crystal, system, theory, remark, result
"Bi2 on S-deficient monolayer MoS2 (freestanding, one S vacancy per 16 top S sites)", most favorable stacked or standing-up configuration, r2SCAN+rVV10, -, "closest Bi···Bi contact within the cluster 2.85 angstrom; d_min to surface Mo 2.77 angstrom; net atomic charge summed over the cluster, Bader method 0.33 e; total Hirshfeld spin moment of the cluster 1.7 Bohr magnetons; cluster–support adhesion energy, E_adh (gas-phase cluster fixed in the adsorbed geometry as reference, positive for binding) 1.73 eV"
supported Bi_3 cluster on θ-TaN(0001) terminated by a complete NH layer at the next N positions, most stable horizontal arrangement, DFT (PBEsol), an idealized termination, "closest Bi···Bi contact within the cluster 2.90 angstrom; d_min to surface H 2.90 angstrom; net atomic charge summed over the cluster, Bader method -0.07 e; total Hirshfeld spin moment of the cluster 0.8 Bohr magnetons; cluster–support adhesion energy, E_adh (gas-phase cluster fixed in the adsorbed geometry as reference, positive for binding) 0.60 eV"
2-atom bismuth cluster supported on hydroxylated α-Al2O3(0001) bearing 15.3 bridging OH per square nanometre, most stable horizontal arrangement, r2SCAN+rVV10, the flat form isn't level, "closest Bi···Bi contact within the cluster 2.66 angstrom; d_min to surface O 2.66 angstrom; net atomic charge summed over the cluster, Bader method 0.04 e; total Hirshfeld spin moment of the cluster 0.0 Bohr magnetons; cluster–support adhesion energy, E_adh (gas-phase cluster fixed in the adsorbed geometry as reference, positive for binding) 0.62 eV"